Simulation summary

compound, space group, theory, volume [Å³ per atom]
Ca(HSeO₃)₂·H₂O, "P1̄, triclinic", r2SCAN+rVV10, 11.4